Simulation summary

* YSc2AlN4 (space group Cmmm), +3.6% biaxial strain in the (010) plane: rSCAN E_strain 27.27 meV per atom, ⟨σ_∥⟩ (tension positive) 9.726 GPa
* Sc2Te2Se (space group Cc), +3% shear, axes [010] and [001]: GGA-PBEsol E_strain 2.674 meV per atom, shearing stress (τ) 1.047 GPa
* HfZr2Ru3 (space group P4/mmm), -4.5% strain along the [001] axis, no transverse cell relaxation: MACE-MPA-0 (machine-learned potential) E_strain 40.84 meV per atom, σ_uniaxial (tensile > 0) -17.48 GPa
* Mg3MoP4 (space group Pmn21), uniaxially strained by +0.5% along [100]: GGA-PBEsol E_strain 0.059 meV per atom, σ_uniaxial (tensile > 0) 0.160 GPa
* L10 CoPt, uniaxially strained by +2.4% along [110]: MEAM (force field) E_strain 3.512 meV per atom, σ_uniaxial (tensile > 0) 3.556 GPa
* Mg2CdZnO4 (space group I-42m), +0.8% isotropic strain within the (001) plane: r2SCAN+D3(BJ) E_strain 0.380 meV per atom, ⟨σ_∥⟩ (tension positive) 0.591 GPa
* Ni2Ga2Al (space group P-3m1), -1% isotropic strain within the (0001) plane: PET-OMAD-S (machine-learned potential) E_strain 2.266 meV per atom, ⟨σ_∥⟩ (tension positive) -2.730 GPa
* pyrochlore Lu2Ti2O7, +1% isotropic strain within the (001) plane: GGA-PBEsol E_strain 2.785 meV per atom, ⟨σ_∥⟩ (tension positive) 3.921 GPa
* ZnAl2O4 spinel, uniaxially strained by -2.25% along [110]: LDA E_strain 4.631 meV per atom, σ_uniaxial (tensile > 0) -6.943 GPa
* Ca4PbTe5 (space group I4/mmm), +1.8% shear, axes [100] and [001]: PET-OMAD-S (machine-learned potential) E_strain 0.508 meV per atom, shearing stress (τ) 0.283 GPa
* KHBr2 (space group R-3m), -3.6% strain along the [1-100] axis, no transverse cell relaxation: vdW-DF-cx E_strain 1.383 meV per atom, σ_uniaxial (tensile > 0) -0.343 GPa
* SrMg2N2 (space group P-3m1), -0.75% uniaxial strain along [1-100]: OFR2 E_strain 0.451 meV per atom, σ_uniaxial (tensile > 0) -1.335 GPa
* palladinite (PdO), uniaxially strained by +1% along [001]: r²SCAN E_strain 0.812 meV per atom, σ_uniaxial (tensile > 0) 2.062 GPa
* tetragonal YC2 (space group I4/mmm), +1% biaxial strain in the (001) plane: PET-OMat-S (machine-learned potential) E_strain 2.008 meV per atom, ⟨σ_∥⟩ (tension positive) 2.313 GPa
* TiSe3 (space group P21/m), +1.2% shear, axes [010] and [100]: r2SCAN+D3(BJ) E_strain 0.260 meV per atom, shearing stress (τ) 0.314 GPa
* KIF2 (space group P63/mmc), -1.5% isotropic strain within the (10-10) plane: GGA-PBEsol E_strain 1.476 meV per atom, ⟨σ_∥⟩ (tension positive) -0.465 GPa